Calculated properties

Task: estimate the PBEsol on HSE06 geometries result for the Mg$_\text{Si}$-O$_\text{C}$ complex in 4H-SiC (4H polytype, charge -1, spin 1/2, on the hexagonal site of C and the quasi-cubic site of Si, about Cs symmetry, nucleus: C with 4 Si at 1.88 to 1.89 Å, 4.45 Å from the atom with the most spin, mean of 2 alike).
Answer: ¹³C Fermi contact term a 23.9 MHz, ¹³C anisotropic hyperfine parameter b (A∥ = a + 2b) 1.63 MHz and Voronoi atomic spin population ρ 0.018 electrons

Task: estimate the DD-PBE0 on HSE06 geometries result for the Mg$_\text{C}$-Si$_\text{C}$ complex in diamond (C) (charge -1, spin 1/2, about Cs symmetry, nucleus: C with 4 C at 1.49 to 1.58 Å, 2.2 Å from the atom with the most spin, mean of 2 alike).
Answer: ¹³C Fermi contact term a 37.9 MHz, ¹³C anisotropic hyperfine parameter b (A∥ = a + 2b) 1.55 MHz and Voronoi atomic spin population ρ 0.019 electrons